Within r2SCAN meta-GGA, diamond (carbon) (uniaxial strain ε = -2.4% along [111]) is found to have a strain energy E_s of 13.11 meV atom⁻¹ and a uniaxial stress σ (positive in tension) of -31.71 GPa.
InAlPSb (space group Pmm2) (-1% equibiaxial strain in (001)) was studied in r2SCAN meta-GGA, where its strain energy E_s equals 1.646 meV atom⁻¹ and its average in-plane stress (tensile positive) equals -0.963 GPa.